DFT results

Compound & Case & Functional & Remark & Mo 3d5/2 binding energy (referenced to the Fermi level, calibrated to one measured line) [eV] & Binding energy offset of the molybdenum 3d5/2 photoemission peak from the substrate's own peak [eV] \\
\hline
bare Mo(110) & surface Mo atom (bonded to 10 Mo, and to Si of the adsorbate; level with the adsorbate-free surface's top heavy atom; one of 2 alike) beside reacted SiH3 (split into SiH (on Mo) and 2 × H (on Mo)), coverage 0.89 per nm² & RPBE ΔSCF on r2SCAN+rVV10 geometries & its lab check passed, but had no case like this; other products may be lower & 227.60 & -0.29 \\